Computed values

* isolated Ta(ads) at step B (triangular microfacet) of Cu(111): transition-state theory on PBEsol with r²SCAN+rVV10's prefactor (remark: the same calculation in r2SCAN+rVV10 missed its lab check on barriers; the adatom is metastable, as it's lower once it enters or rearranges the surface; functionals disagree on its spin; only a scale, as the barrier is under 3 kT) adatom jump rate per path on the terrace at 25 °C 9.4e+10 s⁻¹, adatom jump rate per path on the terrace at 100 °C 1.7e+11 s⁻¹, adatom jump rate per path on the terrace at 250 °C 3.1e+11 s⁻¹, adatom jump rate per path on the terrace at 400 °C 4.5e+11 s⁻¹
* Mo adatom at a close-packed step on Mo(110) with Bi at alternate step-edge sites: transition-state theory on r²SCAN+rVV10 (remark: this method missed its lab check on barriers; the adatom is metastable, as it's lower once it enters or rearranges the surface; the slab's magnetism may be an artefact; the added element's arrangement is assumed) adatom jump rate per path on the terrace at 25 °C 390 s⁻¹, adatom jump rate per path on the terrace at 100 °C 35000 s⁻¹, adatom jump rate per path on the terrace at 250 °C 5.8e+06 s⁻¹, adatom jump rate per path on the terrace at 400 °C 9.9e+07 s⁻¹